Relaxed structures from a DFT study of SiHMe3 adsorbed on hydroxylated bixbyite Y2O3(111), with 3.1 bridging OH per nm²

They can include metastable forms and reference structures, such as a clean host or a free molecule. Learned potentials proposed many of the starting structures, and made any amorphous part.

A slab (C3H22O78SiY48), relaxed in r2SCAN+rVV10 with the first 49 atoms held:
152
Lattice="14.9658 0 0 -7.4829 12.9608 0 0 0 32" pbc="T T F"
H -1.825 3.313 5.002
H 5.525 9.718 5.001
H -3.696 12.884 5
H 0.259 6.599 5.153
H -1.896 9.438 5.152
H 1.629 9.884 5.155
O -1.912 3.443 5.949
O 5.454 9.578 5.948
O -3.539 12.895 5.947
O 0.044 6.606 6.089
O -1.782 9.615 6.089
O 1.737 9.692 6.09
O 3.625 6.319 6.573
O -3.821 6.657 6.573
O 0.195 12.936 6.573
O 10.947 0.073 6.771
O 9.253 3.142 6.771
O 2.075 3.438 6.77
O 5.58 3.372 6.772
O 7.615 6.438 6.772
O 9.425 9.44 6.77
Y -1.958 5.545 7.085
Y 3.656 8.487 7.086
Y -1.699 11.879 7.085
Y 3.739 2.058 7.239
Y 7.326 2.067 7.162
Y 11.31 2.204 7.24
Y 9.509 5.306 7.162
Y 5.612 5.577 7.162
Y 7.397 8.688 7.24
Y 1.765 5.472 7.426
Y -0.001 8.637 7.362
Y -3.624 8.691 7.426
Y 1.857 11.748 7.427
Y 0.221 2.395 7.503
Y -5.519 11.567 7.505
Y 5.295 11.95 7.504
O 1.839 0.818 7.775
O 13.335 1.179 7.775
O 7.274 10.954 7.776
O 5.481 0.798 8.087
O 11.531 4.343 8.086
O -0.264 4.528 8.118
O 5.435 7.81 8.087
O 3.69 10.464 8.118
O -3.429 10.92 8.118
O -1.657 7.545 8.301
O 1.773 7.75 8.301
O -0.12 10.617 8.302
O 7.571 2.316 9.305
O 5.705 5.241 9.305
O 9.171 5.394 9.305
O 11.03 1.928 9.476
O 3.64 2.439 9.476
O 7.777 8.584 9.477
O 2.042 5.152 9.643
O -4.041 8.611 9.643
O 1.996 12.149 9.643
O 0.229 2.15 9.737
O -5.735 11.682 9.738
O 5.503 12.08 9.738
Y 2.101 0.944 10.114
Y 13.095 1.343 10.114
Y 7.251 10.664 10.115
Y 5.617 1.34 10.187
Y 10.993 4.19 10.187
Y 5.837 7.421 10.188
Y 0.004 4.324 10.331
Y -3.739 10.79 10.331
Y 3.733 10.798 10.331
Y 7.482 4.317 10.358
Y 9.132 1.219 10.479
Y 3.975 4.437 10.479
Y 1.878 7.282 10.531
Y 9.34 7.295 10.479
Y -2.113 7.688 10.531
Y 0.233 10.941 10.532
O -0.235 6.491 10.911
O 1.975 9.508 10.912
O -1.743 9.913 10.912
O 4.026 0.019 11.015
O 12.933 3.473 11.015
O 5.488 9.459 11.016
O 7.19 0.069 11.179
O 11.308 6.188 11.179
O 3.949 6.694 11.179
O 5.787 3.227 11.389
O 9.275 3.394 11.389
O 7.386 6.33 11.389
O 13.184 0.866 12.353
O 1.643 1.105 12.353
O 7.62 10.98 12.353
O 9.542 0.837 12.573
O 0.274 4.147 12.551
O 3.438 4.273 12.573
O 9.466 7.841 12.573
O -4.027 10.645 12.551
O 3.751 11.12 12.551
O 1.654 7.427 12.834
O -1.876 7.809 12.834
O 0.22 10.675 12.835
Y -0.232 6.272 13.149
Y 2.163 9.619 13.149
Y -1.934 10.02 13.149
Y -1.758 3.165 13.222
Y 5.617 9.851 13.223
Y -3.861 12.896 13.222
Y 7.482 12.958 13.29
Y 3.663 6.413 13.415
Y -3.758 6.576 13.414
Y 0.093 12.923 13.414
Y 9.358 3.054 13.54
Y 5.451 3.324 13.54
Y 7.638 6.573 13.54
Y 11.314 0.15 13.573
Y 1.957 3.083 13.573
Y 9.175 9.719 13.573
O 7.352 2.199 13.922
O -2.077 5.204 13.88
O 9.382 5.264 13.922
O 5.713 5.489 13.922
O 4.01 8.555 13.88
O -1.935 12.153 13.879
O 3.813 1.962 14.1
O 11.356 2.317 14.1
O 7.277 8.672 14.1
O -0.047 2.034 14.565
O 5.741 11.9 14.565
O -5.697 11.979 14.565
O 1.972 5.189 14.745
H 0.002 8.629 14.713
O -3.973 8.653 14.745
O 1.998 12.072 14.745
H -0.28 2.043 15.497
H 5.849 11.694 15.498
H -5.572 12.176 15.497
H 1.956 5.281 15.701
H -3.886 8.62 15.701
H 1.927 12.013 15.701
Si -0.001 8.639 16.22
H -0.771 11.004 16.34
H -0.029 6.16 16.45
H -1.664 6.793 16.357
H 2.43 8.124 16.361
H -2.137 9.904 16.423
H 2.16 9.857 16.431
C -0.671 6.986 16.77
C 1.766 8.893 16.764
C -1.104 10.048 16.752
H -1.117 10.135 17.842
H -0.742 6.942 17.86
H 1.84 8.867 17.855

A slab (C3H22O78SiY48), relaxed in r2SCAN+rVV10 with the first 49 atoms held:
152
Lattice="14.9658 0 0 -7.4829 12.9608 0 0 0 32" pbc="T T F"
H -1.825 3.313 5.002
H 5.525 9.718 5.001
H -3.696 12.884 5
H 0.259 6.599 5.153
H -1.896 9.438 5.152
H 1.629 9.884 5.155
O -1.912 3.443 5.949
O 5.454 9.578 5.948
O -3.539 12.895 5.947
O 0.044 6.606 6.089
O -1.782 9.615 6.089
O 1.737 9.692 6.09
O 3.625 6.319 6.573
O -3.821 6.657 6.573
O 0.195 12.936 6.573
O 10.947 0.073 6.771
O 9.253 3.142 6.771
O 2.075 3.438 6.77
O 5.58 3.372 6.772
O 7.615 6.438 6.772
O 9.425 9.44 6.77
Y -1.958 5.545 7.085
Y 3.656 8.487 7.086
Y -1.699 11.879 7.085
Y 3.739 2.058 7.239
Y 7.326 2.067 7.162
Y 11.31 2.204 7.24
Y 9.509 5.306 7.162
Y 5.612 5.577 7.162
Y 7.397 8.688 7.24
Y 1.765 5.472 7.426
Y -0.001 8.637 7.362
Y -3.624 8.691 7.426
Y 1.857 11.748 7.427
Y 0.221 2.395 7.503
Y -5.519 11.567 7.505
Y 5.295 11.95 7.504
O 1.839 0.818 7.775
O 13.335 1.179 7.775
O 7.274 10.954 7.776
O 5.481 0.798 8.087
O 11.531 4.343 8.086
O -0.264 4.528 8.118
O 5.435 7.81 8.087
O 3.69 10.464 8.118
O -3.429 10.92 8.118
O -1.657 7.545 8.301
O 1.773 7.75 8.301
O -0.12 10.617 8.302
O 7.568 2.317 9.306
O 5.699 5.241 9.307
O 9.171 5.395 9.306
O 11.028 1.929 9.475
O 3.639 2.441 9.477
O 7.778 8.582 9.477
O 2.043 5.153 9.642
O -4.036 8.61 9.646
O 1.995 12.151 9.641
O 0.228 2.147 9.733
O -5.734 11.681 9.737
O 5.504 12.082 9.735
Y 2.101 0.944 10.112
Y 13.093 1.344 10.112
Y 7.252 10.664 10.113
Y 5.616 1.339 10.189
Y 10.992 4.193 10.188
Y 5.836 7.422 10.188
Y 0.002 4.319 10.322
Y -3.739 10.789 10.333
Y 3.734 10.803 10.327
Y 7.48 4.318 10.359
Y 9.131 1.221 10.478
Y 3.972 4.438 10.485
Y 1.875 7.286 10.529
Y 9.344 7.295 10.48
Y -2.106 7.69 10.541
Y 0.234 10.942 10.533
O -0.232 6.485 10.909
O 1.976 9.512 10.902
O -1.738 9.912 10.911
O 4.023 0.019 11.012
O 12.93 3.472 11.01
O 5.486 9.462 11.009
O 7.191 0.066 11.182
O 11.317 6.192 11.187
O 3.944 6.697 11.183
O 5.782 3.228 11.392
O 9.273 3.396 11.387
O 7.383 6.33 11.39
O 7.616 10.983 12.349
O 13.185 0.87 12.351
O 1.642 1.108 12.351
O 0.269 4.122 12.531
O 3.756 11.13 12.545
O 9.542 0.84 12.57
O 3.432 4.281 12.585
O 9.466 7.838 12.569
O -4.03 10.648 12.554
O 1.642 7.446 12.837
O -1.845 7.814 12.872
O 0.227 10.668 12.858
Y -0.214 6.239 13.142
Y 2.18 9.628 13.138
Y -1.761 3.159 13.217
Y 5.623 9.857 13.215
Y -1.931 10.033 13.152
Y -3.867 12.899 13.219
Y 7.481 12.957 13.287
Y 3.66 6.421 13.415
Y -3.756 6.579 13.431
Y 0.096 12.928 13.424
Y 9.357 3.057 13.538
Y 5.447 3.325 13.543
Y 7.639 6.573 13.54
Y 11.314 0.157 13.572
Y 1.948 3.079 13.572
Y 9.174 9.712 13.578
O 7.35 2.203 13.924
O -2.066 5.2 13.889
O 9.385 5.262 13.918
O 5.706 5.492 13.925
O 4.018 8.557 13.863
O -1.936 12.171 13.862
O 3.805 1.968 14.104
O 11.355 2.322 14.098
O 7.27 8.67 14.09
O -0.05 2.033 14.565
O 5.742 11.904 14.563
O -5.701 11.98 14.564
O 1.864 5.227 14.7
O -4.072 8.595 14.756
O 2.01 12.117 14.762
H 1.238 8.127 15.186
H -0.286 2.042 15.496
H -1.458 9.592 15.54
H 5.85 11.697 15.495
H -5.579 12.178 15.496
H 1.786 5.341 15.651
H -3.807 8.671 15.674
H 1.962 12.06 15.72
H 1.466 9.807 15.779
H -1.481 6.608 15.987
C 1.107 8.804 16.04
Si -0.67 8.905 16.61
H 1.762 8.429 16.831
C -1.401 7.213 16.897
H -2.408 7.284 17.316
H -0.794 6.654 17.615
H -0.415 10.985 17.927
C -0.8 9.983 18.128
H -1.837 10.087 18.453
H -0.23 9.561 18.959

A slab (C3H22O78SiY48), relaxed in r2SCAN+rVV10 with the first 49 atoms held:
152
Lattice="14.9658 0 0 -7.4829 12.9608 0 0 0 32" pbc="T T F"
H -1.825 3.313 5.002
H 5.525 9.718 5.001
H -3.696 12.884 5
H 0.259 6.599 5.153
H -1.896 9.438 5.152
H 1.629 9.884 5.155
O -1.912 3.443 5.949
O 5.454 9.578 5.948
O -3.539 12.895 5.947
O 0.044 6.606 6.089
O -1.782 9.615 6.089
O 1.737 9.692 6.09
O 3.625 6.319 6.573
O -3.821 6.657 6.573
O 0.195 12.936 6.573
O 10.947 0.073 6.771
O 9.253 3.142 6.771
O 2.075 3.438 6.77
O 5.58 3.372 6.772
O 7.615 6.438 6.772
O 9.425 9.44 6.77
Y -1.958 5.545 7.085
Y 3.656 8.487 7.086
Y -1.699 11.879 7.085
Y 3.739 2.058 7.239
Y 7.326 2.067 7.162
Y 11.31 2.204 7.24
Y 9.509 5.306 7.162
Y 5.612 5.577 7.162
Y 7.397 8.688 7.24
Y 1.765 5.472 7.426
Y -0.001 8.637 7.362
Y -3.624 8.691 7.426
Y 1.857 11.748 7.427
Y 0.221 2.395 7.503
Y -5.519 11.567 7.505
Y 5.295 11.95 7.504
O 1.839 0.818 7.775
O 13.335 1.179 7.775
O 7.274 10.954 7.776
O 5.481 0.798 8.087
O 11.531 4.343 8.086
O -0.264 4.528 8.118
O 5.435 7.81 8.087
O 3.69 10.464 8.118
O -3.429 10.92 8.118
O -1.657 7.545 8.301
O 1.773 7.75 8.301
O -0.12 10.617 8.302
O 7.571 2.316 9.303
O 5.706 5.241 9.304
O 9.171 5.394 9.304
O 11.031 1.929 9.476
O 3.64 2.438 9.475
O 7.776 8.584 9.476
O 2.041 5.15 9.642
O -4.041 8.613 9.643
O 1.998 12.148 9.643
O 0.23 2.15 9.738
O -5.734 11.682 9.739
O 5.502 12.08 9.738
Y 2.101 0.944 10.115
Y 13.095 1.343 10.115
Y 7.251 10.664 10.116
Y 5.618 1.338 10.187
Y 10.995 4.191 10.187
Y 5.835 7.421 10.188
Y 0.004 4.323 10.332
Y -3.739 10.79 10.333
Y 3.733 10.799 10.333
Y 7.483 4.317 10.357
Y 9.133 1.22 10.475
Y 3.976 4.435 10.475
Y 1.878 7.277 10.53
Y 9.339 7.295 10.475
Y -2.117 7.69 10.53
Y 0.237 10.943 10.531
O -0.239 6.492 10.91
O 1.976 9.502 10.91
O -1.739 9.917 10.912
O 4.026 0.017 11.016
O 12.935 3.473 11.015
O 5.487 9.46 11.016
O 7.192 0.069 11.177
O 11.307 6.19 11.176
O 3.948 6.692 11.176
O 5.788 3.225 11.387
O 9.275 3.396 11.387
O 7.384 6.33 11.387
O 13.185 0.867 12.353
O 1.644 1.103 12.353
O 7.619 10.98 12.353
O 9.546 0.841 12.566
O 0.275 4.153 12.556
O 3.44 4.268 12.566
O 9.461 7.842 12.567
O -4.022 10.641 12.556
O 3.744 11.118 12.557
O 1.653 7.416 12.836
O -1.884 7.815 12.835
O 0.231 10.679 12.839
Y -0.243 6.278 13.145
Y 2.164 9.604 13.143
Y -1.923 10.027 13.146
Y -1.757 3.166 13.223
Y 5.616 9.852 13.224
Y -3.86 12.894 13.223
Y 7.482 12.957 13.29
Y 3.668 6.405 13.415
Y -3.767 6.576 13.415
Y 0.099 12.93 13.416
Y 9.36 3.056 13.537
Y 5.452 3.322 13.537
Y 7.636 6.573 13.537
Y 11.311 0.153 13.576
Y 1.961 3.082 13.575
Y 9.174 9.716 13.575
O 7.354 2.202 13.919
O -2.082 5.207 13.878
O 9.38 5.264 13.92
O 5.714 5.486 13.92
O 4.012 8.549 13.876
O -1.93 12.156 13.878
O 3.816 1.96 14.099
O 11.357 2.321 14.098
O 7.274 8.671 14.099
O -0.045 2.034 14.565
O 5.741 11.9 14.565
O -5.697 11.977 14.565
H -0.009 8.631 14.687
O 2.019 5.17 14.762
O -4.013 8.622 14.762
O 1.991 12.133 14.768
H -0.277 2.044 15.498
H 5.847 11.696 15.498
H -5.572 12.171 15.498
H 2.018 5.257 15.718
H -3.938 8.579 15.719
H 1.916 12.092 15.724
Si 0.003 8.639 16.193
H -1.58 6.72 16.337
H 2.458 8.227 16.295
H -0.876 10.969 16.294
H 0.085 6.165 16.413
H -2.18 9.8 16.425
H 2.109 9.947 16.392
C -0.594 6.957 16.743
C 1.766 8.96 16.717
C -1.15 10.005 16.73
H -0.653 6.907 17.833
H 1.856 8.923 17.806
H -1.145 10.111 17.818

A slab (C3H22O78SiY48), relaxed in r2SCAN+rVV10 with the first 49 atoms held:
152
Lattice="14.9658 0 0 -7.4829 12.9608 0 0 0 32" pbc="T T F"
H -1.825 3.313 5.002
H 5.525 9.718 5.001
H -3.696 12.884 5
H 0.259 6.599 5.153
H -1.896 9.438 5.152
H 1.629 9.884 5.155
O -1.912 3.443 5.949
O 5.454 9.578 5.948
O -3.539 12.895 5.947
O 0.044 6.606 6.089
O -1.782 9.615 6.089
O 1.737 9.692 6.09
O 3.625 6.319 6.573
O -3.821 6.657 6.573
O 0.195 12.936 6.573
O 10.947 0.073 6.771
O 9.253 3.142 6.771
O 2.075 3.438 6.77
O 5.58 3.372 6.772
O 7.615 6.438 6.772
O 9.425 9.44 6.77
Y -1.958 5.545 7.085
Y 3.656 8.487 7.086
Y -1.699 11.879 7.085
Y 3.739 2.058 7.239
Y 7.326 2.067 7.162
Y 11.31 2.204 7.24
Y 9.509 5.306 7.162
Y 5.612 5.577 7.162
Y 7.397 8.688 7.24
Y 1.765 5.472 7.426
Y -0.001 8.637 7.362
Y -3.624 8.691 7.426
Y 1.857 11.748 7.427
Y 0.221 2.395 7.503
Y -5.519 11.567 7.505
Y 5.295 11.95 7.504
O 1.839 0.818 7.775
O 13.335 1.179 7.775
O 7.274 10.954 7.776
O 5.481 0.798 8.087
O 11.531 4.343 8.086
O -0.264 4.528 8.118
O 5.435 7.81 8.087
O 3.69 10.464 8.118
O -3.429 10.92 8.118
O -1.657 7.545 8.301
O 1.773 7.75 8.301
O -0.12 10.617 8.302
O 7.574 2.311 9.307
O 5.705 5.241 9.306
O 9.172 5.391 9.306
O 11.029 1.927 9.478
O 3.641 2.441 9.476
O 7.777 8.581 9.475
O 2.041 5.157 9.645
O -4.042 8.609 9.641
O 1.995 12.149 9.643
O 0.23 2.151 9.736
O -5.737 11.683 9.736
O 5.506 12.081 9.734
Y 2.101 0.945 10.112
Y 13.096 1.343 10.112
Y 7.252 10.662 10.112
Y 5.617 1.339 10.188
Y 10.995 4.19 10.188
Y 5.835 7.418 10.188
Y 0.005 4.325 10.333
Y -3.744 10.789 10.326
Y 3.738 10.798 10.322
Y 7.483 4.314 10.359
Y 9.133 1.216 10.485
Y 3.973 4.44 10.479
Y 1.873 7.288 10.541
Y 9.34 7.293 10.478
Y -2.114 7.689 10.533
Y 0.231 10.937 10.53
O -0.235 6.495 10.911
O 1.979 9.513 10.91
O -1.747 9.912 10.903
O 4.025 0.017 11.008
O 12.934 3.47 11.012
O 5.49 9.457 11.01
O 7.191 0.063 11.184
O 11.31 6.19 11.182
O 3.941 6.701 11.186
O 5.789 3.225 11.389
O 9.277 3.389 11.392
O 7.386 6.328 11.387
O 1.643 1.1 12.349
O 13.182 0.864 12.351
O 7.617 10.979 12.351
O -4.038 10.645 12.544
O 3.775 11.129 12.531
O 9.539 0.827 12.585
O 0.273 4.143 12.554
O 3.442 4.274 12.569
O 9.465 7.839 12.571
O 0.209 10.655 12.838
O 1.635 7.452 12.873
O -1.871 7.819 12.858
Y 2.184 9.652 13.142
Y -1.951 10.03 13.14
Y -1.758 3.158 13.219
Y -0.243 6.268 13.152
Y 5.625 9.852 13.216
Y -3.869 12.898 13.214
Y 7.483 12.957 13.287
Y 3.66 6.413 13.431
Y -3.763 6.576 13.424
Y 0.089 12.915 13.415
Y 9.359 3.051 13.543
Y 5.451 3.325 13.54
Y 7.638 6.571 13.539
Y 11.322 0.143 13.572
Y 1.965 3.084 13.577
Y 9.17 9.716 13.573
O 7.354 2.192 13.925
O -2.092 5.194 13.863
O 9.38 5.26 13.924
O 5.714 5.492 13.918
O 4.01 8.567 13.887
O -1.941 12.158 13.864
O 3.819 1.957 14.089
O 11.356 2.307 14.104
O 7.275 8.669 14.098
O -0.045 2.03 14.564
O 5.743 11.897 14.565
O -5.701 11.978 14.563
O 2.021 11.957 14.7
O 2.075 5.132 14.756
O -4.011 8.645 14.758
H -0.168 9.968 15.179
H -0.276 2.037 15.496
H 5.854 11.688 15.496
H -5.574 12.175 15.495
H -0.073 6.899 15.553
H 1.874 5.323 15.674
H -3.935 8.632 15.716
H 1.961 11.832 15.651
H -1.724 9.314 15.789
H 2.534 8.385 15.941
C -0.676 9.516 16.04
Si 0.146 7.936 16.61
H -0.678 10.274 16.827
C 1.981 8.16 16.86
H 2.432 7.258 17.282
H 2.169 8.973 17.567
H -1.747 7.123 17.986
C -0.682 7.297 18.154
H -0.24 6.353 18.48
H -0.582 8.012 18.975

A slab (C3H22O78SiY48), relaxed in r2SCAN+rVV10 with the first 49 atoms held:
152
Lattice="14.9658 0 0 -7.4829 12.9608 0 0 0 32" pbc="T T F"
H -1.825 3.313 5.002
H 5.525 9.718 5.001
H -3.696 12.884 5
H 0.259 6.599 5.153
H -1.896 9.438 5.152
H 1.629 9.884 5.155
O -1.912 3.443 5.949
O 5.454 9.578 5.948
O -3.539 12.895 5.947
O 0.044 6.606 6.089
O -1.782 9.615 6.089
O 1.737 9.692 6.09
O 3.625 6.319 6.573
O -3.821 6.657 6.573
O 0.195 12.936 6.573
O 10.947 0.073 6.771
O 9.253 3.142 6.771
O 2.075 3.438 6.77
O 5.58 3.372 6.772
O 7.615 6.438 6.772
O 9.425 9.44 6.77
Y -1.958 5.545 7.085
Y 3.656 8.487 7.086
Y -1.699 11.879 7.085
Y 3.739 2.058 7.239
Y 7.326 2.067 7.162
Y 11.31 2.204 7.24
Y 9.509 5.306 7.162
Y 5.612 5.577 7.162
Y 7.397 8.688 7.24
Y 1.765 5.472 7.426
Y -0.001 8.637 7.362
Y -3.624 8.691 7.426
Y 1.857 11.748 7.427
Y 0.221 2.395 7.503
Y -5.519 11.567 7.505
Y 5.295 11.95 7.504
O 1.839 0.818 7.775
O 13.335 1.179 7.775
O 7.274 10.954 7.776
O 5.481 0.798 8.087
O 11.531 4.343 8.086
O -0.264 4.528 8.118
O 5.435 7.81 8.087
O 3.69 10.464 8.118
O -3.429 10.92 8.118
O -1.657 7.545 8.301
O 1.773 7.75 8.301
O -0.12 10.617 8.302
O 7.564 2.319 9.305
O 5.671 5.232 9.317
O 9.172 5.402 9.303
O 11.021 1.931 9.473
O 3.645 2.442 9.487
O 7.773 8.58 9.478
O -4.037 8.609 9.64
O 1.987 12.158 9.637
O 0.233 2.144 9.744
O 2.047 5.146 9.656
O -5.734 11.691 9.738
O 5.506 12.081 9.728
Y 2.103 0.956 10.121
Y 13.087 1.347 10.112
Y 7.248 10.664 10.116
Y 5.624 1.345 10.182
Y 10.996 4.194 10.189
Y 5.823 7.417 10.195
Y -0.008 4.327 10.329
Y 7.482 4.328 10.342
Y -3.742 10.779 10.306
Y 3.733 10.811 10.322
Y 9.129 1.222 10.483
Y 3.958 4.428 10.536
Y 1.872 7.298 10.536
Y 9.344 7.301 10.483
Y -2.093 7.677 10.541
Y 0.225 10.941 10.529
O -0.221 6.485 10.911
O 1.971 9.537 10.893
O -1.755 9.908 10.909
O 4.032 0.016 11.001
O 12.928 3.473 11.002
O 5.48 9.455 11.008
O 7.183 0.066 11.182
O 11.316 6.197 11.185
O 3.933 6.659 11.222
O 5.796 3.235 11.405
O 9.267 3.4 11.38
O 7.388 6.335 11.382
O 13.164 0.858 12.325
O 7.621 10.989 12.342
O 1.741 1.132 12.414
O 0.262 4.123 12.537
O -4.056 10.673 12.524
O 3.767 11.141 12.527
O 9.52 0.829 12.577
O 9.476 7.856 12.578
O 3.487 4.165 12.698
O 1.643 7.511 12.796
O -1.831 7.817 12.855
O 0.188 10.657 12.854
Y 2.174 9.672 13.139
Y -1.965 10.009 13.142
Y -1.791 3.156 13.24
Y -0.182 6.247 13.187
Y 5.62 9.866 13.22
Y -3.901 12.814 13.163
Y -0.016 0.03 13.295
Y -3.728 6.591 13.424
Y 0.089 12.914 13.415
Y 9.351 3.071 13.531
Y 5.5 3.418 13.535
Y 3.609 6.459 13.457
Y 7.662 6.599 13.531
Y 11.312 0.152 13.574
Y 9.156 9.736 13.579
Y 1.824 3.141 13.663
O -1.969 12.165 13.834
O 7.339 2.221 13.909
O -2.071 5.211 13.858
O 9.393 5.279 13.912
O 5.731 5.526 13.905
O 4.005 8.576 13.871
O 11.318 2.32 14.073
O 7.28 8.685 14.096
O 3.931 1.859 14.501
O -0.217 1.958 14.486
O 5.735 11.888 14.535
O -5.708 11.971 14.541
O 1.734 5.494 14.573
O -3.9 8.747 14.684
O 2.006 11.999 14.692
H 0.19 2.363 15.298
H 1.611 5.024 15.416
H 5.867 11.764 15.479
H -5.611 12.219 15.465
H -3.749 8.754 15.633
H 1.936 11.863 15.64
H 1.422 3.219 15.796
H 6.7 1.384 16.094
Si 4.243 1.769 16.136
H -1.671 12.81 16.186
H 5.258 4.079 16.292
C 5.84 0.881 16.544
H 3.519 4.099 16.637
H 1.901 1.094 16.711
C 4.438 3.525 16.768
H -4.41 12.716 16.991
C 2.903 0.836 17.057
H 5.972 0.875 17.63
H 4.675 3.507 17.836
H 2.949 1.089 18.12

A slab (C3H22O78SiY48), relaxed in r2SCAN+rVV10 with the first 49 atoms held:
152
Lattice="14.9658 0 0 -7.4829 12.9608 0 0 0 32" pbc="T T F"
H -1.825 3.313 5.002
H 5.525 9.718 5.001
H -3.696 12.884 5
H 0.259 6.599 5.153
H -1.896 9.438 5.152
H 1.629 9.884 5.155
O -1.912 3.443 5.949
O 5.454 9.578 5.948
O -3.539 12.895 5.947
O 0.044 6.606 6.089
O -1.782 9.615 6.089
O 1.737 9.692 6.09
O 3.625 6.319 6.573
O -3.821 6.657 6.573
O 0.195 12.936 6.573
O 10.947 0.073 6.771
O 9.253 3.142 6.771
O 2.075 3.438 6.77
O 5.58 3.372 6.772
O 7.615 6.438 6.772
O 9.425 9.44 6.77
Y -1.958 5.545 7.085
Y 3.656 8.487 7.086
Y -1.699 11.879 7.085
Y 3.739 2.058 7.239
Y 7.326 2.067 7.162
Y 11.31 2.204 7.24
Y 9.509 5.306 7.162
Y 5.612 5.577 7.162
Y 7.397 8.688 7.24
Y 1.765 5.472 7.426
Y -0.001 8.637 7.362
Y -3.624 8.691 7.426
Y 1.857 11.748 7.427
Y 0.221 2.395 7.503
Y -5.519 11.567 7.505
Y 5.295 11.95 7.504
O 1.839 0.818 7.775
O 13.335 1.179 7.775
O 7.274 10.954 7.776
O 5.481 0.798 8.087
O 11.531 4.343 8.086
O -0.264 4.528 8.118
O 5.435 7.81 8.087
O 3.69 10.464 8.118
O -3.429 10.92 8.118
O -1.657 7.545 8.301
O 1.773 7.75 8.301
O -0.12 10.617 8.302
O 7.57 2.321 9.296
O 5.705 5.239 9.3
O 9.162 5.386 9.296
O 11.039 1.928 9.473
O 3.637 2.436 9.472
O 7.766 8.588 9.475
O 2.05 5.16 9.648
O -4.053 8.615 9.637
O 2.009 12.149 9.643
O 0.236 2.166 9.745
O 5.488 12.069 9.75
O -5.74 11.675 9.75
Y 2.101 0.941 10.115
Y 13.1 1.35 10.117
Y 7.25 10.666 10.102
Y 5.615 1.336 10.184
Y 10.994 4.189 10.183
Y 5.846 7.412 10.181
Y 7.486 4.309 10.354
Y 0.009 4.353 10.364
Y -3.728 10.776 10.359
Y 3.704 10.784 10.358
Y 9.136 1.226 10.466
Y 3.983 4.424 10.456
Y 1.896 7.285 10.537
Y 9.337 7.288 10.466
Y -2.138 7.687 10.52
Y 0.223 10.969 10.504
O -0.217 6.547 10.939
O 1.936 9.501 10.938
O -1.722 9.909 10.914
O 4.027 0.005 11.016
O 12.942 3.486 11.022
O 5.477 9.446 11.042
O 7.196 0.105 11.158
O 11.272 6.177 11.156
O 3.987 6.683 11.204
O 5.785 3.221 11.382
O 9.275 3.388 11.381
O 7.386 6.322 11.373
O 13.184 0.855 12.339
O 1.647 1.103 12.343
O 7.571 10.968 12.37
O 9.563 0.833 12.553
O 0.29 4.199 12.584
O 3.44 4.252 12.554
O 9.425 7.836 12.559
O -4.014 10.608 12.585
O 3.721 11.017 12.624
O 0.252 10.782 12.745
O 1.779 7.39 12.828
O -2.008 7.803 12.758
Y -1.736 3.215 13.229
Y -0.278 6.445 13.195
Y 1.974 9.599 13.211
Y 5.676 9.927 13.186
Y -1.803 9.979 13.186
Y -3.838 12.855 13.226
Y 0.007 0.019 13.283
Y 3.658 6.266 13.397
Y -3.79 6.571 13.418
Y 0.101 12.951 13.407
Y 9.378 3.05 13.531
Y 5.468 3.29 13.534
Y 7.643 6.562 13.515
Y 11.315 0.146 13.568
Y 1.953 3.065 13.578
Y 9.194 9.693 13.597
O 7.37 2.21 13.917
O -2.067 5.247 13.877
O 9.36 5.242 13.902
O 5.721 5.471 13.883
O -1.908 12.139 13.867
O 3.829 1.94 14.071
O 11.377 2.314 14.089
O 7.212 8.659 14.091
O 4.008 8.575 14.337
H -0.07 8.673 14.371
O 5.764 11.94 14.533
O -0.039 2.036 14.561
O -5.706 11.97 14.56
O 1.985 12.103 14.741
O 2.15 5.073 14.803
O -4.168 8.509 14.812
H -0.273 2.04 15.493
H 5.869 11.71 15.459
H -5.588 12.163 15.494
H 1.981 5.254 15.73
H -3.909 8.546 15.735
H 1.877 12.015 15.691
Si 4.015 8.5 15.987
H 4.065 5.978 16.254
H 1.568 8.033 16.259
H 1.872 9.756 16.332
H 6.122 9.782 16.347
H 5.666 6.681 16.365
C 4.618 6.847 16.62
C 2.277 8.781 16.623
H 4.678 10.794 16.708
C 5.116 9.795 16.779
H 4.524 6.845 17.711
H 2.268 8.749 17.716
H 5.218 9.565 17.844
